DFT results

At the DFT (r2SCAN) level, GdMoO4F in P21/c (at 300 K) shows a lattice thermal conductivity within one 100 nm grain (a) of 1.6 W/(m K), a lattice thermal conductivity within one 100 nm grain (b) of 1.4 W/(m K) and a lattice thermal conductivity within one 100 nm grain (c) of 1.9 W/(m K). At the DFT (r2SCAN) level, LaCuTeS in P21/c shows a rms displacement at 298 K (Te, a) of 0.090 Å, a rms displacement at 298 K (Te, b) of 0.087 Å, a rms displacement at 298 K (Te, c) of 0.099 Å, a rms displacement at 298 K (S, a) of 0.092 Å, a rms displacement at 298 K (S, b) of 0.087 Å and a rms displacement at 298 K (S, c) of 0.091 Å. At the r²SCAN+rVV10 and r²SCAN level, SiP2S6 in R3 shows an elastic constant (C15) of 2.0 GPa. At the hybrid DFT (HSE06) level, Bi3AlO6 in Cmc2_1 shows an electronic permittivity of 5.24, a refractive index of 2.29, a birefringence of 0.040, a reflectance below the gap of 0.154 and an electronic polarisability of 20.9 Å³ per formula unit. At the HSE06+SOC level, hole-type charge carriers in wurtzite InAs shows a Seebeck coefficient at 600 K (doping 1e+18 per cm³) of 378 μV/K, a Seebeck coefficient at 600 K (doping 1e+19 per cm³) of 332 μV/K, a Seebeck coefficient at 600 K (doping 1e+20 per cm³) of 163 μV/K and a Seebeck coefficient at 600 K (doping 1e+21 per cm³) of 67 μV/K. According to r²SCAN+SOC, hole-type charge carriers in CuPt-ordered GaAs0.5P0.5 has a Seebeck coefficient at 300 K (doping 1e+18 per cm³) of 393 μV/K, a Seebeck coefficient at 300 K (doping 1e+19 per cm³) of 220 μV/K, a Seebeck coefficient at 300 K (doping 1e+20 per cm³) of 104 μV/K and a Seebeck coefficient at 300 K (doping 1e+21 per cm³) of 40 μV/K. According to DFT (r2SCAN), Sr6Fe(CN2)2N3 in P2_12_12 has a net moment of 0.00 μB per atom. According to HSE06+SOC, electrons in Hf2ZrGeO8 in I-42m has a Seebeck coefficient at 300 K (doping 1e+18 per cm³) of -708 μV/K, a Seebeck coefficient at 300 K (doping 1e+19 per cm³) of -510 μV/K, a Seebeck coefficient at 300 K (doping 1e+20 per cm³) of -317 μV/K and a Seebeck coefficient at 300 K (doping 1e+21 per cm³) of -150 μV/K. At the r²SCAN+SOC level, CsGeTaS5 in P-1 (remark: The undoped crystal's own electrons and holes change the coefficient by 10 μV/K or more up to 10¹⁸ per cm³ at 900 K, and the second set's often at heavier doping and lower temperature too. Those values hang on the gap, and on giving electrons and holes the same relaxation time. r2SCAN usually makes a gap too narrow. HSE06 gives these bands a gap of 1.70 eV) shows a undoped Seebeck coefficient (600 K) of -726 μV/K and a undoped Seebeck coefficient (900 K) of -540 μV/K. According to DFT (r2SCAN), Bi3NF6 in Pbcm has a mean longitudinal polar phonon of 44 meV. At the HSE06+SOC level, electrons in the conduction band of Zn2SnTe4 in P-42m shows a highest power factor over relaxation time (with a coefficient of at least 100 microvolt per K, 300 K) of 2.7 ×10¹⁰ W/(m K² s). According to DFT (r2SCAN), Ag2HgGeS4 in Pc has a volume of 23.2 Å³ per atom. At the r²SCAN+U+rVV10 level, NH4FeBr3 in P1 shows a vibrational free energy (50 K) of 159 meV/atom, a vibrational free energy (100 K) of 155 meV/atom, a vibrational free energy (200 K) of 138 meV/atom, a vibrational free energy (298 K) of 114 meV/atom, a vibrational free energy (600 K) of 8 meV/atom and a vibrational free energy (1000 K) of -176 meV/atom. At the r²SCAN+rVV10 and r²SCAN level, ordered MgTe0.5S0.5 in R3m (remark: signs depend on the cell's orientation) shows a piezoelectric stress coefficient (e15) of -0.11 C/m², a piezoelectric stress coefficient (e22) of -0.15 C/m², a piezoelectric stress coefficient (e31) of -0.07 C/m² and a piezoelectric stress coefficient (e33) of 0.32 C/m². At the DFT-PBEsol level, Sc5Rh4Si10 in P4/mbm shows a plasma energy of 3.0 eV, a root mean square Fermi speed of 0.36 ×10⁶ m/s, a coupling weighted logarithmic mean phonon energy of 14 meV, a coupling weighted root mean square phonon energy of 19 meV, a lambda times mean square phonon energy of 290 meV² and a phonon energy below which half of lambda lies of 15 meV. According to r²SCAN+rVV10 and r²SCAN, BaSb2O4 in C2/m has a strongest infrared line of 136 cm-1, a strongest infrared line's intensity of 2649 km/mol, a total infrared intensity of 5094 km/mol and a highest polar longitudinal frequency of 740 cm-1.